Computed values

harmonic transition-state theory on optB88-vdW//rev-vdW-DF2 run on Si2H6* → SiH3SiH2* + H* on Si-terminated C54-TiSi2(111) with 8.8 Br/nm² preadsorbed, surface cell area 1.36 nm² (remark: the same calculation in rev-vdW-DF2 missed its lab check on clean surfaces' barriers; the layer has a lower arrangement that the search missed; the surface itself rearranges; the search may have missed a lower arrangement of the layer; may include a further rebuilding of the surface; the layer is metastable) finished: log10 of the reaction probability per collision from the gas (300 °C, if the layer doesn't block it) = -13.5
harmonic transition-state theory on RPBE//rev-vdW-DF2 run on reaction Ru(dmbd)(CO)3* → Ru(dmbd)(CO)2* + CO* on Ru(0001) precovered with 7.5 O per nm², 1.59 nm² cell, dmbd: 2,3-dimethylbutadiene (remark: may be too fast, as any rise to the separated fragments isn't counted) finished: log10 of the reaction probability per collision from the gas (300 °C, if the layer doesn't block it) = -15.0